{"formula": "CrThOsO6", "sg": "P312", "xc": "r2SCAN+U", "density [g/cm³]": 8.25, "energy above competing phases [meV/atom]": 42}
{"formula": "Lu4Ir7Ge4B2", "sg": "I4/mmm, No. 139", "xc": "DFT-PBE", "density [g/cm³]": 14.01, "energy above competing phases [meV/atom]": 107, "cohesive energy [eV/atom]": 6.31, "states at Fermi level [per eV per atom]": 0.39}
{"formula": "CsLu2F7", "sg": "Cmmm", "xc": "DFT-PBE", "density [g/cm³]": 5.82, "energy above competing phases [meV/atom]": -16, "cohesive energy [eV/atom]": 5.54}
{"formula": "TlAlBr4", "sg": "Pnna, No. 52", "xc": "r2SCAN+rVV10", "density [g/cm³]": 4.64, "energy above competing phases [meV/atom]": -63, "cohesive energy [eV/atom]": 3.22}
{"formula": "FeVO3", "sg": "R32, No. 155", "xc": "r2SCAN+U", "density [g/cm³]": 5.05}
{"formula": "VMo3O6", "sg": "R3, No. 146", "xc": "r2SCAN+U", "density [g/cm³]": 6.25, "energy above competing phases [meV/atom]": 11}
{"formula": "Cu2NiO3", "sg": "C2/m, No. 12", "xc": "DFT (r2SCAN)", "density [g/cm³]": 6.70, "energy above competing phases [meV/atom]": 53, "cohesive energy [eV/atom]": 4.34}
{"formula": "Rb2KCrF6", "sg": "Fm-3m", "xc": "r2SCAN+U", "density [g/cm³]": 3.65, "energy above competing phases [meV/atom]": -20}
{"formula": "TaWB", "sg": "P4/mbm, No. 127", "xc": "DFT (r2SCAN)", "density [g/cm³]": 16.10, "energy above competing phases [meV/atom]": 133, "cohesive energy [eV/atom]": 7.85, "states at Fermi level [per eV per atom]": 0.31}
{"formula": "Os3Al4Ge2", "sg": "P4/mmm", "xc": "DFT (r2SCAN)", "density [g/cm³]": 10.26, "energy above competing phases [meV/atom]": 116, "cohesive energy [eV/atom]": 5.49, "states at Fermi level [per eV per atom]": 0.14}
{"formula": "KB2H7", "sg": "Pbca, No. 61", "xc": "DFT (r2SCAN)", "density [g/cm³]": 1.04, "energy above competing phases [meV/atom]": 41, "cohesive energy [eV/atom]": 3.24}
{"formula": "LuSc2Hf6", "sg": "R3m, No. 160", "xc": "DFT-PBEsol", "density [g/cm³]": 10.95, "states at Fermi level [per eV per atom]": 1.30}
{"formula": "ordered Ta0.5Nb0.5N", "sg": "Imm2, No. 44", "xc": "DFT (r2SCAN)", "density [g/cm³]": 11.59, "energy above competing phases [meV/atom]": 20, "cohesive energy [eV/atom]": 7.32, "states at Fermi level [per eV per atom]": 0.06}
{"formula": "CsLi5S3", "sg": "Cmcm, No. 63", "xc": "DFT (r2SCAN)", "density [g/cm³]": 2.65, "energy above competing phases [meV/atom]": 51, "cohesive energy [eV/atom]": 3.35}
{"formula": "BaAgMnV2O8", "sg": "Cm, No. 8", "xc": "r2SCAN+U", "density [g/cm³]": 4.65, "energy above competing phases [meV/atom]": 21}
{"formula": "Ca2ReTcO6", "sg": "P2_1/c, No. 14", "xc": "DFT (r2SCAN)", "density [g/cm³]": 6.57, "energy above competing phases [meV/atom]": 8, "cohesive energy [eV/atom]": 5.88}
{"formula": "EuIr2P2", "sg": "P3_221, No. 154", "xc": "DFT (r2SCAN)", "density [g/cm³]": 10.90, "cohesive energy [eV/atom]": 5.73}
{"formula": "CsNbN2", "sg": "Fd-3m, No. 227", "xc": "DFT (r2SCAN)", "density [g/cm³]": 4.79, "cohesive energy [eV/atom]": 5.18}
{"formula": "Pt2ZrS4", "sg": "I4_1/a, No. 88", "xc": "DFT (r2SCAN)", "density [g/cm³]": 7.97, "cohesive energy [eV/atom]": 5.13}
{"formula": "Li3AgC4", "sg": "R32", "xc": "DFT (r2SCAN)", "density [g/cm³]": 2.77, "energy above competing phases [meV/atom]": 319, "cohesive energy [eV/atom]": 4.53}
{"formula": "BaAl2Se4", "sg": "P4/nbm, No. 125", "xc": "DFT-PBE", "density [g/cm³]": 4.06, "cohesive energy [eV/atom]": 4.07, "observed": "BaAl2Se4 (P4/nnc): density = 4.18 g/cm³ (directly measured density)"}
{"formula": "Ni4Be4P", "sg": "P63/mmc", "xc": "DFT (r2SCAN)", "density [g/cm³]": 5.88, "energy above competing phases [meV/atom]": 132, "cohesive energy [eV/atom]": 4.46, "states at Fermi level [per eV per atom]": 0.33}
{"formula": "Co2Mn3F10", "sg": "C2/m, No. 12", "xc": "r2SCAN+U", "density [g/cm³]": 4.25, "energy above competing phases [meV/atom]": 36}
{"formula": "Na3WO3F3", "sg": "R3, No. 146", "xc": "r2SCAN+rVV10", "density [g/cm³]": 4.59, "energy above competing phases [meV/atom]": -17, "cohesive energy [eV/atom]": 5.04}